Compound	Symmetry	Case	Theory	Specific surface energy [J m⁻²]
ordered TiGe0.5Si1.5 (100) surface	C2	d_slab = 6.3 Å	PET-OMat-S (machine-learned potential)	1.67